Computed values

According to RPBE//rev-vdW-DF2, CH3(ads) on Si-terminated TiSi2(111), C54 phase (remark: the same calculation in rev-vdW-DF2 missed its lab check on binding energies) has an adsorption Gibbs free energy ΔG_ads(T, p) at T = 200 °C and p = 10 Pa, harmonic approximation of -0.46 eV, an adsorption Gibbs free energy ΔG_ads(T, p) at T = 300 °C and p = 10 Pa, harmonic approximation of -0.22 eV and an adsorption Gibbs free energy ΔG_ads(T, p) at T = 400 °C and p = 10 Pa, harmonic approximation of 0.02 eV.